First-principles data

1. C₂₁H₂₁ClO₃Sn (space group R3, No. 146): r2SCAN+rVV10 mean atoms-in-molecules (AIM) basin volume for Sn 18.0 Å3, mean atoms-in-molecules (AIM) basin volume for H 6.5 Å3, mean atoms-in-molecules (AIM) basin volume for C 11.2 Å3, mean atoms-in-molecules (AIM) basin volume for O 14.2 Å3, mean atoms-in-molecules (AIM) basin volume for Cl 35.0 Å3
2. iron scandium titanium oxide (FeSc₂TiO₆) (space group P1, No. 1): r2SCAN+U elastic stiffness C11 312 GPa, elastic stiffness C12 167 GPa, elastic stiffness C13 122 GPa, elastic stiffness C22 295 GPa, elastic stiffness C23 114 GPa, elastic stiffness C33 246 GPa